{"formula": "Ga-Zn-O in the amorphous phase (Ga:Zn at. ratio 2:1)", "case": "O atom (of a hydroxyl; neighbours Zn at 1.89 Å (which has 4 O), Zn at 1.89 Å (4 O); H at 0.992 Å; 0.99 Å from the defect) at interstitial H (charge +1; as a hydroxyl; nearest metals Zn at 2.3 Å, Ga at 2.4 Å, Zn at 2.5 Å, Ga at 2.7 Å and Ga at 3.2 Å), 1 eV broadening, energy scale calibrated to ZnO's measured peak", "xc": "r²SCAN with half a core hole", "remark": "not checked against measurements; a learned potential made the glass; includes a lasting rearrangement of the glass", "absolute height of the 1st of 3 peaks in the oxygen K-edge absorption spectrum [Mb]": 0.74, "O K-edge XAS intensity at the top of peak 2 of 3 (as a cross section) [Mb]": 1.03, "O K-edge absorption cross section at the 3rd of 3 peaks [Mb]": 0.96}
{"formula": "amorphous In-Ga oxide (In:Ga = 1:2)", "case": "O atom (neighbours Ga at 1.88 Å (which has 5 O), In at 2.11 Å (6 O), In at 2.14 Å (6 O), In at 2.43 Å (6 O)), defect-free, quenched sample 4, 1 eV broadening, energy scale calibrated to ZnO's measured peak", "xc": "r²SCAN with a full core hole", "remark": "not checked against measurements; a learned potential made the glass", "absolute height of the 1st of 4 peaks in the oxygen K-edge absorption spectrum [Mb]": 1.26, "O K-edge XAS intensity at the top of peak 2 of 4 (as a cross section) [Mb]": 0.80, "O K-edge absorption cross section at the 3rd of 4 peaks [Mb]": 0.68, "oxygen K-edge X-ray absorption cross section at peak 4 of 4 [Mb]": 0.45}
{"formula": "amorphous In-Ga-Zn oxide (In:Ga:Zn = 3:2:1)", "case": "O atom (neighbours Ga at 1.81 Å (which has 4 O), Zn at 1.92 Å (4 O), In at 2.07 Å (5 O)), defect-free, quenched sample 2, 1 eV broadening, energy scale calibrated to ZnO's measured peak", "xc": "r²SCAN with half a core hole", "remark": "not checked against measurements; a learned potential made the glass", "absolute height of the 1st of 3 peaks in the oxygen K-edge absorption spectrum [Mb]": 0.79, "O K-edge XAS intensity at the top of peak 2 of 3 (as a cross section) [Mb]": 1.27, "O K-edge absorption cross section at the 3rd of 3 peaks [Mb]": 0.52}
{"formula": "a-In–Ga–Zn–O with cation ratio In:Ga:Zn = 10:1:1", "case": "O atom (neighbours In at 2.01 Å (which has 6 O), In at 2.10 Å (6 O), In at 2.11 Å (6 O)), defect-free, quenched sample 7, 1 eV broadening, energy scale calibrated to ZnO's measured peak", "xc": "LAK with a full core hole on r²SCAN geometries", "remark": "not checked against measurements; a learned potential made the glass", "absolute height of the 1st of 5 peaks in the oxygen K-edge absorption spectrum [Mb]": 0.80, "O K-edge XAS intensity at the top of peak 2 of 5 (as a cross section) [Mb]": 0.77, "O K-edge absorption cross section at the 3rd of 5 peaks [Mb]": 0.60, "oxygen K-edge X-ray absorption cross section at peak 4 of 5 [Mb]": 0.46, "oxygen K-edge X-ray absorption cross section at peak 5 of 5 [Mb]": 0.47}
{"formula": "In-Zn-O in the amorphous phase (In:Zn at. ratio 5:1)", "case": "O atom (neighbours Zn at 2.11 Å (which has 5 O), Zn at 2.16 Å (4 O), In at 2.17 Å (5 O), In at 2.18 Å (3 O); 2.62 Å from the defect) at an O vacancy (charge 0; the missing O was bonded to 2 In and 1 Zn; nearest metals In at 1.2 Å, In at 2.1 Å, Zn at 2.2 Å, Zn at 3.1 Å and In at 3.4 Å), 1 eV broadening, energy scale calibrated to ZnO's measured peak", "xc": "LAK with a full core hole on r²SCAN geometries", "remark": "not checked against measurements; a learned potential made the glass", "absolute height of the 1st of 4 peaks in the oxygen K-edge absorption spectrum [Mb]": 1.01, "O K-edge XAS intensity at the top of peak 2 of 4 (as a cross section) [Mb]": 0.82, "O K-edge absorption cross section at the 3rd of 4 peaks [Mb]": 0.44, "oxygen K-edge X-ray absorption cross section at peak 4 of 4 [Mb]": 0.52}
{"formula": "In-Ga-O in the amorphous phase (In:Ga at. ratio 1:1)", "case": "O atom (neighbours Ga at 1.95 Å (which has 6 O), Ga at 2.00 Å (5 O), Ga at 2.02 Å (5 O), In at 2.33 Å (6 O)), defect-free, quenched sample 5, 1 eV broadening, energy scale calibrated to ZnO's measured peak", "xc": "r²SCAN with half a core hole", "remark": "not checked against measurements; a learned potential made the glass", "absolute height of the 1st of 2 peaks in the oxygen K-edge absorption spectrum [Mb]": 1.17, "O K-edge XAS intensity at the top of peak 2 of 2 (as a cross section) [Mb]": 1.18}
{"formula": "a-In–Ga–Zn–O with cation ratio In:Ga:Zn = 2:2:1", "case": "O atom (of a hydroxyl; neighbours Ga at 1.86 Å (which has 4 O), In at 2.09 Å (6 O); H at 1.034 Å; 1.03 Å from the defect) at interstitial H (charge +1; as a hydroxyl; nearest metals Ga at 2.5 Å, Ga at 2.5 Å, In at 2.6 Å, Ga at 2.7 Å and In at 3.1 Å), 1 eV broadening, energy scale calibrated to ZnO's measured peak", "xc": "r²SCAN with half a core hole", "remark": "not checked against measurements; a learned potential made the glass", "absolute height of the 1st of 3 peaks in the oxygen K-edge absorption spectrum [Mb]": 0.97, "O K-edge XAS intensity at the top of peak 2 of 3 (as a cross section) [Mb]": 1.10, "O K-edge absorption cross section at the 3rd of 3 peaks [Mb]": 1.18}
{"formula": "a-In–Ga–Zn–O with cation ratio In:Ga:Zn = 3:1:1", "case": "O atom (neighbours In at 2.08 Å (which has 5 O), In at 2.20 Å (6 O), In at 2.22 Å (5 O), In at 2.34 Å (5 O); 2.47 Å from the defect) at an O vacancy (charge +2; the missing O was bonded to 3 In and 1 Zn; nearest metals In at 2.2 Å, In at 2.4 Å, Zn at 2.7 Å, In at 2.7 Å and Zn at 2.9 Å), 1 eV broadening, energy scale calibrated to ZnO's measured peak", "xc": "LAK with a full core hole on r²SCAN geometries", "remark": "not checked against measurements; a learned potential made the glass", "absolute height of the 1st of 4 peaks in the oxygen K-edge absorption spectrum [Mb]": 1.12, "O K-edge XAS intensity at the top of peak 2 of 4 (as a cross section) [Mb]": 0.73, "O K-edge absorption cross section at the 3rd of 4 peaks [Mb]": 0.58, "oxygen K-edge X-ray absorption cross section at peak 4 of 4 [Mb]": 0.46}
{"formula": "In-Zn-O in the amorphous phase (In:Zn at. ratio 1:2)", "case": "O atom (neighbours Zn at 2.00 Å (which has 4 O), Zn at 2.07 Å (5 O), In at 2.11 Å (5 O), In at 2.17 Å (6 O)), defect-free, quenched sample 4, 1 eV broadening, energy scale calibrated to ZnO's measured peak", "xc": "LAK with a full core hole on r²SCAN geometries", "remark": "not checked against measurements; a learned potential made the glass", "absolute height of the 1st of 3 peaks in the oxygen K-edge absorption spectrum [Mb]": 0.85, "O K-edge XAS intensity at the top of peak 2 of 3 (as a cross section) [Mb]": 0.79, "O K-edge absorption cross section at the 3rd of 3 peaks [Mb]": 0.81}
{"formula": "In-Zn-O in the amorphous phase (In:Zn at. ratio 2:1)", "case": "O atom (neighbours In at 2.13 Å (which has 5 O), In at 2.22 Å (5 O), In at 2.25 Å (5 O), In at 2.31 Å (6 O); 2.76 Å from the defect) at an O vacancy (charge +2; the missing O was bonded to 3 In; nearest metals In at 2.2 Å, In at 2.2 Å, In at 2.8 Å, In at 3.3 Å and In at 3.6 Å), 1 eV broadening, energy scale calibrated to ZnO's measured peak", "xc": "LAK with a full core hole on r²SCAN geometries", "remark": "not checked against measurements; a learned potential made the glass; includes a lasting rearrangement of the glass", "absolute height of the 1st of 3 peaks in the oxygen K-edge absorption spectrum [Mb]": 1.29, "O K-edge XAS intensity at the top of peak 2 of 3 (as a cross section) [Mb]": 0.54, "O K-edge absorption cross section at the 3rd of 3 peaks [Mb]": 0.49}
{"formula": "amorphous In-Ga-Zn oxide (In:Ga:Zn = 2:1:1)", "case": "O atom (neighbours Zn at 1.89 Å (which has 3 O), Zn at 1.99 Å (4 O), In at 2.16 Å (4 O), In at 2.28 Å (6 O); 2.69 Å from the defect) at an O vacancy (charge 0; the missing O was bonded to 2 In and 2 Zn; nearest metals Zn at 1.6 Å, In at 1.9 Å, In at 2.2 Å, Zn at 2.4 Å and In at 3.5 Å), 1 eV broadening, energy scale calibrated to ZnO's measured peak", "xc": "LAK with a full core hole on r²SCAN geometries", "remark": "not checked against measurements; a learned potential made the glass", "absolute height of the 1st of 2 peaks in the oxygen K-edge absorption spectrum [Mb]": 0.93, "O K-edge XAS intensity at the top of peak 2 of 2 (as a cross section) [Mb]": 0.78}
{"formula": "amorphous In-Ga-Zn oxide (In:Ga:Zn = 2:1:2)", "case": "O atom (neighbours Zn at 1.99 Å (which has 4 O), In at 2.06 Å (5 O), In at 2.14 Å (6 O)), defect-free, quenched sample 4, 1 eV broadening, energy scale calibrated to ZnO's measured peak", "xc": "LAK with a full core hole on r²SCAN geometries", "remark": "not checked against measurements; a learned potential made the glass", "absolute height of the 1st of 4 peaks in the oxygen K-edge absorption spectrum [Mb]": 0.87, "O K-edge XAS intensity at the top of peak 2 of 4 (as a cross section) [Mb]": 0.76, "O K-edge absorption cross section at the 3rd of 4 peaks [Mb]": 0.61, "oxygen K-edge X-ray absorption cross section at peak 4 of 4 [Mb]": 0.46}
{"formula": "Ga-Zn-O in the amorphous phase (Ga:Zn at. ratio 1:1)", "case": "O atom (neighbours Ga at 1.83 Å (which has 4 O), Zn at 1.94 Å (4 O), Zn at 2.01 Å (5 O); 1.5 Å from the defect) at an O vacancy (charge +2; the missing O was bonded to 4 Zn; nearest metals Zn at 1.8 Å, Zn at 2.1 Å, Zn at 2.4 Å, Zn at 2.5 Å and Ga at 3.0 Å), 1 eV broadening, energy scale calibrated to ZnO's measured peak", "xc": "r²SCAN with half a core hole", "remark": "not checked against measurements; a learned potential made the glass", "absolute height of the 1st of 4 peaks in the oxygen K-edge absorption spectrum [Mb]": 1.00, "O K-edge XAS intensity at the top of peak 2 of 4 (as a cross section) [Mb]": 1.18, "O K-edge absorption cross section at the 3rd of 4 peaks [Mb]": 0.58, "oxygen K-edge X-ray absorption cross section at peak 4 of 4 [Mb]": 0.56}
{"formula": "low-density a-InGaZnO₄ model with ρ = 5.53 g·cm⁻³", "case": "O atom (of a hydroxyl; neighbours Ga at 1.95 Å (which has 4 O), Zn at 1.98 Å (4 O); H at 1.002 Å; 1.0 Å from the defect) at interstitial H (charge +1; as a hydroxyl; nearest metals Ga at 2.3 Å, Zn at 2.3 Å, Zn at 2.7 Å, Ga at 2.8 Å and In at 3.0 Å), 1 eV broadening, energy scale calibrated to ZnO's measured peak", "xc": "LAK with a full core hole on r²SCAN geometries", "remark": "not checked against measurements; a learned potential made the glass", "absolute height of the 1st of 2 peaks in the oxygen K-edge absorption spectrum [Mb]": 1.35, "O K-edge XAS intensity at the top of peak 2 of 2 (as a cross section) [Mb]": 1.46}
{"formula": "a-In–Ga–Zn–O with cation ratio In:Ga:Zn = 1:3:2", "case": "O atom (neighbours Ga at 1.80 Å (which has 4 O), Zn at 1.94 Å (4 O), Zn at 1.98 Å (4 O)), defect-free, quenched sample 8, 1 eV broadening, energy scale calibrated to ZnO's measured peak", "xc": "LAK with a full core hole on r²SCAN geometries", "remark": "not checked against measurements; a learned potential made the glass", "absolute height of the 1st of 2 peaks in the oxygen K-edge absorption spectrum [Mb]": 1.07, "O K-edge XAS intensity at the top of peak 2 of 2 (as a cross section) [Mb]": 0.35}
{"formula": "In-Ga-O in the amorphous phase (In:Ga at. ratio 2:1)", "case": "O atom (neighbours Ga at 1.85 Å (which has 4 O), In at 2.07 Å (6 O), In at 2.18 Å (6 O), In at 2.39 Å (6 O)), defect-free, quenched sample 7, 1 eV broadening, energy scale calibrated to ZnO's measured peak", "xc": "r²SCAN with a full core hole", "remark": "not checked against measurements; a learned potential made the glass", "absolute height of the 1st of 3 peaks in the oxygen K-edge absorption spectrum [Mb]": 0.92, "O K-edge XAS intensity at the top of peak 2 of 3 (as a cross section) [Mb]": 0.91, "O K-edge absorption cross section at the 3rd of 3 peaks [Mb]": 0.32}
{"formula": "a-In–Ga–Zn–O with cation ratio In:Ga:Zn = 2:3:1", "case": "O atom (neighbours Ga at 1.92 Å (which has 5 O), Ga at 1.94 Å (5 O), Zn at 2.03 Å (4 O), In at 2.43 Å (6 O)), defect-free, quenched sample 1, 1 eV broadening, energy scale calibrated to ZnO's measured peak", "xc": "r²SCAN with half a core hole", "remark": "not checked against measurements; a learned potential made the glass", "absolute height of the 1st of 4 peaks in the oxygen K-edge absorption spectrum [Mb]": 1.22, "O K-edge XAS intensity at the top of peak 2 of 4 (as a cross section) [Mb]": 0.74, "O K-edge absorption cross section at the 3rd of 4 peaks [Mb]": 0.78, "oxygen K-edge X-ray absorption cross section at peak 4 of 4 [Mb]": 0.61}
{"formula": "In-Zn-O in the amorphous phase (In:Zn at. ratio 1:3)", "case": "O atom (neighbours Zn at 1.90 Å (which has 4 O), Zn at 2.02 Å (4 O), Zn at 2.04 Å (4 O), In at 2.07 Å (5 O); 2.38 Å from the defect) at an O vacancy (charge +2; the missing O was bonded to 2 In and 2 Zn; nearest metals Zn at 2.3 Å, Zn at 2.4 Å, In at 2.5 Å, In at 2.6 Å and Zn at 2.9 Å), 1 eV broadening, energy scale calibrated to ZnO's measured peak", "xc": "LAK with a full core hole on r²SCAN geometries", "remark": "not checked against measurements; a learned potential made the glass", "absolute height of the 1st of 3 peaks in the oxygen K-edge absorption spectrum [Mb]": 0.81, "O K-edge XAS intensity at the top of peak 2 of 3 (as a cross section) [Mb]": 0.73, "O K-edge absorption cross section at the 3rd of 3 peaks [Mb]": 0.87}
{"formula": "Ga-Zn-O in the amorphous phase (Ga:Zn at. ratio 5:1)", "case": "O atom (neighbours Ga at 1.86 Å (which has 4 O), Ga at 1.89 Å (4 O), Zn at 1.99 Å (4 O); 2.47 Å from the defect) at an O vacancy (charge +2; the missing O was bonded to 2 Ga and 1 Zn; nearest metals Zn at 2.1 Å, Ga at 2.4 Å, Ga at 2.6 Å, Ga at 2.9 Å and Ga at 3.2 Å), 1 eV broadening, energy scale calibrated to ZnO's measured peak", "xc": "LAK with a full core hole on r²SCAN geometries", "remark": "not checked against measurements; a learned potential made the glass", "absolute height of the 1st of 3 peaks in the oxygen K-edge absorption spectrum [Mb]": 1.50, "O K-edge XAS intensity at the top of peak 2 of 3 (as a cross section) [Mb]": 0.54, "O K-edge absorption cross section at the 3rd of 3 peaks [Mb]": 0.42}
{"formula": "amorphous In2O3", "case": "O atom (neighbours In at 2.05 Å (which has 5 O), In at 2.07 Å (5 O), In at 2.09 Å (6 O)), defect-free, quenched sample 6, 1 eV broadening, energy scale calibrated to ZnO's measured peak", "xc": "LAK with a full core hole on r²SCAN geometries", "remark": "not checked against measurements; a learned potential made the glass", "absolute height of the 1st of 3 peaks in the oxygen K-edge absorption spectrum [Mb]": 0.97, "O K-edge XAS intensity at the top of peak 2 of 3 (as a cross section) [Mb]": 0.71, "O K-edge absorption cross section at the 3rd of 3 peaks [Mb]": 0.40}
{"formula": "amorphous In-Ga-Zn oxide (In:Ga:Zn = 2:1:3)", "case": "O atom (neighbours Ga at 1.81 Å (which has 4 O), Zn at 2.05 Å (4 O), In at 2.16 Å (6 O)), defect-free, quenched sample 5, 1 eV broadening, energy scale calibrated to ZnO's measured peak", "xc": "r²SCAN with half a core hole", "remark": "not checked against measurements; a learned potential made the glass", "O K-edge peak absorption cross section (single peak) [Mb]": 1.20}
{"formula": "In-Zn-O in the amorphous phase (In:Zn at. ratio 1:5)", "case": "O atom (neighbours Zn at 1.94 Å (which has 4 O), Zn at 1.97 Å (5 O), Zn at 2.10 Å (5 O), In at 2.12 Å (6 O)), defect-free, quenched sample 2, 1 eV broadening, energy scale calibrated to ZnO's measured peak", "xc": "r²SCAN with a full core hole", "remark": "not checked against measurements; a learned potential made the glass", "absolute height of the 1st of 2 peaks in the oxygen K-edge absorption spectrum [Mb]": 0.93, "O K-edge XAS intensity at the top of peak 2 of 2 (as a cross section) [Mb]": 1.03}
{"formula": "a-In–Ga–Zn–O with cation ratio In:Ga:Zn = 3:1:2", "case": "O atom (neighbours Ga at 1.82 Å (which has 4 O), Zn at 1.91 Å (4 O), In at 2.13 Å (6 O)), defect-free, quenched sample 7, 1 eV broadening, energy scale calibrated to ZnO's measured peak", "xc": "r²SCAN with a full core hole", "remark": "not checked against measurements; a learned potential made the glass", "absolute height of the 1st of 2 peaks in the oxygen K-edge absorption spectrum [Mb]": 0.83, "O K-edge XAS intensity at the top of peak 2 of 2 (as a cross section) [Mb]": 1.13}
{"formula": "a-In–Ga–Zn–O with cation ratio In:Ga:Zn = 1:4:1", "case": "O atom (neighbours Ga at 1.83 Å (which has 4 O), Ga at 1.87 Å (4 O), In at 2.21 Å (6 O)), defect-free, quenched sample 4, 1 eV broadening, energy scale calibrated to ZnO's measured peak", "xc": "r²SCAN with half a core hole", "remark": "not checked against measurements; a learned potential made the glass", "absolute height of the 1st of 3 peaks in the oxygen K-edge absorption spectrum [Mb]": 1.05, "O K-edge XAS intensity at the top of peak 2 of 3 (as a cross section) [Mb]": 0.98, "O K-edge absorption cross section at the 3rd of 3 peaks [Mb]": 1.25}
{"formula": "a-In–Ga–Zn–O with cation ratio In:Ga:Zn = 1:1:2", "case": "O atom (neighbours Zn at 1.96 Å (which has 4 O), Zn at 1.98 Å (4 O), Zn at 2.01 Å (4 O), In at 2.20 Å (6 O); 2.57 Å from the defect) at an O vacancy (charge 0; the missing O was bonded to 1 Ga and 3 Zn; nearest metals Ga at 1.4 Å, Zn at 1.7 Å, Zn at 2.0 Å, Zn at 2.2 Å and In at 2.9 Å), 1 eV broadening, energy scale calibrated to ZnO's measured peak", "xc": "r²SCAN with a full core hole", "remark": "not checked against measurements; a learned potential made the glass", "absolute height of the 1st of 4 peaks in the oxygen K-edge absorption spectrum [Mb]": 1.30, "O K-edge XAS intensity at the top of peak 2 of 4 (as a cross section) [Mb]": 0.58, "O K-edge absorption cross section at the 3rd of 4 peaks [Mb]": 0.63, "oxygen K-edge X-ray absorption cross section at peak 4 of 4 [Mb]": 0.69}
{"formula": "Ga-Zn-O in the amorphous phase (Ga:Zn at. ratio 1:2)", "case": "O atom (neighbours Ga at 1.78 Å (which has 4 O), Ga at 1.80 Å (4 O), Zn at 2.44 Å (5 O)), defect-free, quenched sample 7, rearranged to a lower form, 1 eV broadening, energy scale calibrated to ZnO's measured peak", "xc": "LAK with a full core hole on r²SCAN geometries", "remark": "not checked against measurements; a learned potential made the glass", "absolute height of the 1st of 3 peaks in the oxygen K-edge absorption spectrum [Mb]": 0.82, "O K-edge XAS intensity at the top of peak 2 of 3 (as a cross section) [Mb]": 0.83, "O K-edge absorption cross section at the 3rd of 3 peaks [Mb]": 0.60}
{"formula": "am-Ga₂O₃", "case": "O atom (neighbours Ga at 1.86 Å (which has 4 O), Ga at 1.88 Å (5 O), Ga at 1.95 Å (5 O)), defect-free, quenched sample 6, 1 eV broadening, energy scale calibrated to ZnO's measured peak", "xc": "r²SCAN with a full core hole", "remark": "not checked against measurements; a learned potential made the glass", "absolute height of the 1st of 3 peaks in the oxygen K-edge absorption spectrum [Mb]": 1.23, "O K-edge XAS intensity at the top of peak 2 of 3 (as a cross section) [Mb]": 0.99, "O K-edge absorption cross section at the 3rd of 3 peaks [Mb]": 0.62}